Simulation summary

Q: What does PBE+U give for NiAgAsO4 (space group Cmcm, No. 63)?
A: The average volume per atom is 12.3 Å³/atom.

Task: estimate the PBEsol+D3(BJ) result for ordered AlSe0.5S0.5 (space group P-6m2, No. 187) (+4.5% biaxial strain in the (0001) plane).
Answer: average volume per atom 23.3 Å³/atom